First-principles data

With HSE06 hybrid DFT, we obtain for orthorhombic Bi2Sr2Zn (Cmc21, orthorhombic) a maximum zone-centre vibrational frequency of the computational cell of 150.7 cm⁻¹.